HSE06 on r²SCAN geometries predicts that an O atom (bonded to 2 In, 1 Ga and 1 Zn; 3.77 Å from the defect) at an O vacancy (charge +2; the missing O was bonded to 1 In, 1 Ga and 1 Zn; nearest metals Ga at 1.7 Å, Zn at 2.4 Å, In at 2.9 Å, Zn at 3.1 Å and In at 3.6 Å) in amorphous phase of InGaZnO4 (270 K/ps quench) (remark: such values missed their lab check; a learned potential made the glass; the structure isn't a minimum in HSE06) has a ¹⁷O quadrupolar coupling constant C_Q of 2.21 MHz.